DFT results

According to MACE-MPA-0 (machine-learned potential), FeCoNi (P3m1) (+1% uniaxial deformation along [0001]) has a strain-induced change in total energy of 0.919 meV/atom and an axial stress under uniaxial loading (tensile positive) of 2.602 GPa.
At the PBEsol level, Mg₂OsH₆ (Fm3̄m) ((111)-plane biaxial strain: +1.5%) shows a strain-induced change in total energy of 1.782 meV/atom and a mean in-plane stress (negative in compression) of 2.546 GPa.
At the MACE-MPA-0 (machine-learned potential) level, LaYAl₂O₆ (R32) ((101̄0)-plane biaxial strain: -0.75%) (remark: doubtful: the cells may differ in a second way, such as a distortion that only some of them made, so their differences needn't come from the stated change) shows a strain-induced change in total energy of 0.070 meV/atom and a mean in-plane stress (negative in compression) of -3.851 GPa.
At the rigid-ion Morse (force field) level, GeSi2O6 (C2) (+1.6% uniaxial strain along [001], other dimensions held) shows a strain-induced change in total energy of 0.816 meV/atom and an axial stress under uniaxial loading (tensile positive) of 1.184 GPa.